Formula  Space group  System  Theory  Result
LiYCu₄  F-43m  -2.25% uniaxial strain along [110]  DFT (LDA)  atomic volume 13.8 Å3/atom
B2 MgLi  Pm-3m  -  PET-OMAD-S (machine-learned potential)  bulk modulus 25 GPa
ZrNCl  -  2D sheet, -2.4% biaxial strain in its plane  HSE06@PBE  EA 3.55 eV
ordered PbSnTe₀.₅S₀.₅Se  P4/mmm  -  DFT-r2SCAN  atomic volume 29.2 Å3/atom